Relaxed structures from a DFT study of Ge on Ta's site at the ⟨100⟩ edge dislocation in Ta (Im-3m)

They can include metastable forms and reference structures, such as a clean host or a free molecule. Learned potentials proposed many of the starting structures, and made any amorphous part.

The defect in the perfect supercell (GeTa251), relaxed in PBEsol with the first 46 atoms held:
252
Lattice="22.9729 0 0 11.4865 20.8855 0 0 0 9.2825" pbc="T T T"
Ta 11.487 2.321 0
Ta 11.487 6.962 0
Ta 6.564 9.283 0
Ta 9.846 9.283 0
Ta 13.127 9.283 0
Ta 18.05 11.603 0
Ta 21.332 11.603 0
Ta 24.614 11.603 0
Ta 22.973 13.924 0
Ta 22.973 18.565 0
Ta 11.487 0 2.321
Ta 11.487 4.641 2.321
Ta 9.846 6.962 2.321
Ta 13.127 6.962 2.321
Ta 8.205 9.283 2.321
Ta 11.487 9.283 2.321
Ta 14.768 9.283 2.321
Ta 19.691 11.603 2.321
Ta 22.973 11.603 2.321
Ta 26.255 11.603 2.321
Ta 21.332 13.924 2.321
Ta 24.614 13.924 2.321
Ta 22.973 16.244 2.321
Ta 11.487 2.321 4.641
Ta 11.487 6.962 4.641
Ta 6.564 9.283 4.641
Ta 9.846 9.283 4.641
Ta 13.127 9.283 4.641
Ta 18.05 11.603 4.641
Ta 21.332 11.603 4.641
Ta 24.614 11.603 4.641
Ta 22.973 13.924 4.641
Ta 22.973 18.565 4.641
Ta 11.487 0 6.962
Ta 11.487 4.641 6.962
Ta 9.846 6.962 6.962
Ta 13.127 6.962 6.962
Ta 8.205 9.283 6.962
Ta 11.487 9.283 6.962
Ta 14.768 9.283 6.962
Ta 19.691 11.603 6.962
Ta 22.973 11.603 6.962
Ta 26.255 11.603 6.962
Ta 21.332 13.924 6.962
Ta 24.614 13.924 6.962
Ta 22.973 16.244 6.962
Ge 0.001 0.001 0
Ta 6.574 0 0
Ta 9.843 0 0
Ta 13.13 0 0
Ta 16.399 0 0.001
Ta 1.647 2.323 0.001
Ta 4.909 2.314 0.002
Ta 8.203 2.321 0.002
Ta 6.56 4.636 0.001
Ta 9.844 4.64 0
Ta 13.129 4.64 0
Ta 16.412 4.636 -0.001
Ta 19.687 4.647 -0.001
Ta 22.973 4.632 0
Ta 4.921 6.958 -0.001
Ta 8.205 6.96 0
Ta 14.768 6.961 0
Ta 21.333 6.962 -0.001
Ta 24.613 6.961 -0.001
Ta 16.409 9.28 0
Ta 19.69 9.283 0
Ta 22.973 9.28 -0.001
Ta 26.255 9.282 -0.001
Ta 8.204 11.604 0.001
Ta 11.487 11.607 0.001
Ta 14.77 11.602 0
Ta 27.895 11.603 0.001
Ta 9.847 13.925 0.001
Ta 13.127 13.924 0.001
Ta 16.407 13.929 0.001
Ta 19.692 13.924 0
Ta 26.255 13.926 0
Ta 29.539 13.928 0.001
Ta 14.774 16.239 0.001
Ta 18.048 16.25 0.001
Ta 21.331 16.246 0
Ta 24.616 16.246 0
Ta 31.173 16.239 0.001
Ta 11.487 16.254 0
Ta 27.9 16.25 0
Ta 13.131 18.557 0.004
Ta 16.396 18.569 0.002
Ta 19.689 18.565 0.003
Ta 32.814 18.563 0
Ta 14.762 20.883 0.003
Ta 1.641 0.002 2.331
Ta 4.909 0.001 2.32
Ta 8.204 0 2.322
Ta 14.769 0 2.321
Ta 18.067 -0.001 2.318
Ta 3.274 2.318 2.322
Ta 6.559 2.318 2.32
Ta 9.845 2.32 2.322
Ta 13.129 2.32 2.32
Ta 16.414 2.316 2.317
Ta 19.702 2.317 2.319
Ta 22.971 2.321 2.32
Ta 4.92 4.638 2.322
Ta 8.203 4.64 2.322
Ta 14.77 4.641 2.321
Ta 18.052 4.637 2.32
Ta 21.334 4.633 2.313
Ta 24.612 4.63 2.315
Ta 6.564 6.962 2.32
Ta 16.41 6.962 2.32
Ta 19.694 6.958 2.322
Ta 22.973 6.956 2.32
Ta 26.251 6.957 2.321
Ta 18.049 9.284 2.32
Ta 21.332 9.283 2.318
Ta 24.614 9.282 2.319
Ta 27.896 9.284 2.32
Ta 6.563 11.603 2.321
Ta 9.846 11.603 2.32
Ta 13.128 11.604 2.319
Ta 16.411 11.602 2.321
Ta 8.209 13.93 2.322
Ta 11.486 13.928 2.322
Ta 14.766 13.928 2.323
Ta 18.049 13.924 2.319
Ta 27.896 13.924 2.321
Ta 16.407 16.248 2.323
Ta 19.689 16.246 2.322
Ta 26.258 16.245 2.321
Ta 29.539 16.248 2.322
Ta 9.85 16.256 2.316
Ta 13.125 16.256 2.316
Ta 11.488 18.564 2.323
Ta 14.761 18.57 2.325
Ta 18.046 18.569 2.321
Ta 21.332 18.565 2.322
Ta 24.616 18.565 2.321
Ta 27.899 18.569 2.317
Ta 31.187 18.567 2.32
Ta 32.819 20.881 2.329
Ta 0.001 0 4.642
Ta 3.294 -0.001 4.643
Ta 6.557 0 4.644
Ta 9.841 0 4.641
Ta 13.132 0 4.641
Ta 16.417 0.001 4.639
Ta 19.68 0.001 4.64
Ta 1.635 2.31 4.641
Ta 4.919 2.322 4.643
Ta 8.202 2.321 4.642
Ta 14.771 2.321 4.64
Ta 18.055 2.322 4.639
Ta 21.339 2.309 4.64
Ta 3.276 4.639 4.642
Ta 6.562 4.64 4.642
Ta 9.844 4.641 4.642
Ta 13.129 4.641 4.641
Ta 16.412 4.639 4.639
Ta 19.697 4.638 4.639
Ta 22.972 4.658 4.639
Ta 4.922 6.961 4.641
Ta 8.203 6.961 4.641
Ta 14.769 6.96 4.642
Ta 18.05 6.96 4.642
Ta 21.332 6.962 4.641
Ta 24.614 6.963 4.639
Ta 16.41 9.283 4.641
Ta 19.692 9.279 4.641
Ta 22.973 9.283 4.641
Ta 26.255 9.281 4.641
Ta 8.205 11.605 4.642
Ta 11.487 11.603 4.642
Ta 14.768 11.607 4.642
Ta 27.897 11.603 4.641
Ta 9.846 13.923 4.643
Ta 13.128 13.924 4.642
Ta 16.41 13.926 4.641
Ta 19.69 13.926 4.641
Ta 26.257 13.925 4.642
Ta 29.537 13.925 4.642
Ta 11.489 16.227 4.644
Ta 14.763 16.248 4.644
Ta 18.048 16.247 4.643
Ta 21.331 16.245 4.642
Ta 24.616 16.245 4.641
Ta 27.898 16.246 4.641
Ta 31.184 16.247 4.641
Ta 13.121 18.577 4.644
Ta 16.405 18.564 4.644
Ta 19.689 18.565 4.643
Ta 26.258 18.564 4.641
Ta 29.542 18.564 4.64
Ta 32.826 18.576 4.642
Ta 1.641 0.005 6.955
Ta 4.906 0.001 6.965
Ta 8.205 0 6.962
Ta 14.77 0.001 6.961
Ta 18.064 0 6.963
Ta 21.333 -0.001 6.952
Ta 3.273 2.319 6.963
Ta 6.56 2.317 6.966
Ta 9.845 2.32 6.962
Ta 13.128 2.321 6.961
Ta 16.414 2.317 6.962
Ta 19.7 2.317 6.958
Ta 22.973 2.321 6.96
Ta 4.921 4.638 6.961
Ta 8.203 4.641 6.962
Ta 14.77 4.64 6.96
Ta 18.053 4.638 6.96
Ta 21.335 4.631 6.967
Ta 24.611 4.63 6.967
Ta 6.564 6.962 6.961
Ta 16.41 6.962 6.963
Ta 19.694 6.958 6.96
Ta 22.974 6.958 6.96
Ta 26.251 6.956 6.96
Ta 18.049 9.284 6.962
Ta 21.332 9.282 6.963
Ta 24.614 9.283 6.963
Ta 27.897 9.283 6.962
Ta 6.564 11.602 6.963
Ta 9.846 11.604 6.964
Ta 13.127 11.603 6.964
Ta 16.41 11.601 6.962
Ta 8.209 13.929 6.962
Ta 11.487 13.93 6.963
Ta 14.766 13.927 6.961
Ta 18.05 13.924 6.963
Ta 27.896 13.924 6.963
Ta 16.408 16.248 6.963
Ta 19.689 16.245 6.962
Ta 26.257 16.246 6.961
Ta 29.54 16.248 6.96
Ta 9.848 16.256 6.967
Ta 13.126 16.253 6.97
Ta 11.489 18.565 6.963
Ta 14.758 18.569 6.964
Ta 18.046 18.57 6.966
Ta 21.331 18.566 6.962
Ta 24.615 18.565 6.961
Ta 27.901 18.568 6.963
Ta 31.186 18.568 6.961
Ta 19.698 0.003 9.281
Ta 14.771 2.321 9.28
Ta 18.064 2.317 9.281
Ta 21.329 2.329 9.279
Ta 3.287 4.647 9.281
Ta 18.053 6.957 9.281
Ta 26.257 18.565 9.281
Ta 29.551 18.572 9.281
